First-principles data

* the gas-phase dissociative electron attachment e⁻ + EtCpH → EtCp + H⁻, parent molecule: 1-ethylcyclopentadiene: r²SCAN-D4//ωB97X-D3(BJ) (remark: not checked against measurements) thermodynamic threshold energy at 0 K 2.53 eV
* dissociative attachment process e + AsOF3 → F⁻ + AsOF2 in the gas phase: r²SCAN-D4//ωB97X-D3(BJ) (remark: not checked against measurements) thermodynamic threshold energy at 0 K 0.92 eV
* the gas-phase dissociative ionization e⁻ + WOCl3 → WOCl2⁺ + Cl + 2 e⁻: B2GP-PLYP-D3(BJ)//ωB97X-D3(BJ) (remark: not checked against measurements) thermodynamic threshold energy at 0 K 12.43 eV
* dissociative electron attachment to gas-phase RuO2H yielding RuO2⁻ + H: r²SCAN-D4//ωB97X-D3(BJ) (remark: not checked against measurements) thermodynamic threshold energy at 0 K 0.68 eV
* gas-phase DI channel e⁻ + InCl2I → 2e⁻ + InClI⁺ + Cl: CCSD(T)//ωB97X-D3(BJ) (remark: not checked against measurements) thermodynamic threshold energy at 0 K 11.35 eV
* gas-phase dissociative ionization e⁻ + RhCp(C2H4)2 → Rh(C2H4)2 + Cp⁺ + 2 e⁻: PBE0-D3(BJ)//ωB97X-D3(BJ) (remark: not checked against measurements) thermodynamic threshold energy at 0 K 11.60 eV
* gas-phase dissociative ionization e⁻ + Hf(NMe2)3(OH) → Hf(NMe2)2(OH)⁺ + NMe2 + 2 e⁻: r²SCAN-D4//ωB97X-D3(BJ) (remark: not checked against measurements) thermodynamic threshold energy at 0 K 9.42 eV
* electron-induced loss of a singly charged fluorine cation from gas-phase AlFCl leaving neutral AlCl and 2 free electrons: CCSD(T)//ωB97X-D3(BJ) (remark: not checked against measurements) thermodynamic threshold energy at 0 K 21.96 eV
* the gas-phase dissociative ionization e⁻ + SiMeBr2 → SiMeBr⁺ + Br + 2 e⁻: CCSD(T)//ωB97X-D3(BJ) (remark: not checked against measurements) thermodynamic threshold energy at 0 K 11.10 eV
* the gas-phase ion-pair formation e⁻ + HfCp2F → HfCpF⁺ + Cp⁻ + e⁻: r²SCAN-D4//ωB97X-D3(BJ) (remark: not checked against measurements) thermodynamic threshold energy at 0 K 9.18 eV
* the gas-phase dissociative ionization e⁻ + Li(MeCp) → Li + MeCp⁺ + 2 e⁻: ωB97M-V//ωB97X-D3(BJ) (remark: not checked against measurements; a ground state's spin is unsure) thermodynamic threshold energy at 0 K 11.54 eV
* gas-phase dissociative electron attachment e⁻ + AlMe3(thf) → AlMe2(thf)⁻ (as loosely held pieces) + CH3, thf: tetrahydrofuran: ωB97M-V//ωB97X-D3(BJ) (remark: not checked against measurements) thermodynamic threshold energy at 0 K 3.42 eV
* gas-phase ion-pair formation e⁻ + PH2Et → PHEt⁺ (rearranged) + H⁻ + e⁻: ωB97M-V//ωB97X-D3(BJ) (remark: not checked against measurements) thermodynamic threshold energy at 0 K 10.52 eV
* gas-phase ion-pair formation e⁻ + SiH3(nPr) → SiH2(nPr)⁺ + H⁻ + e⁻: ωB97M-V//ωB97X-D3(BJ) (remark: not checked against measurements) thermodynamic threshold energy at 0 K 9.98 eV
* dissociative attachment process e + MoSCl3 → Cl⁻ + MoSCl2 in the gas phase: ωB97M-V//ωB97X-D3(BJ) (remark: not checked against measurements) thermodynamic threshold energy at 0 K -0.31 eV
* gas-phase dissociative ionization e⁻ + Zn(Me-amd) → Zn⁺ + Me-amd + 2 e⁻, Me-amd: N,N'-dimethylacetamidinato: B2GP-PLYP-D3(BJ)//ωB97X-D3(BJ) (remark: not checked against measurements) thermodynamic threshold energy at 0 K 10.59 eV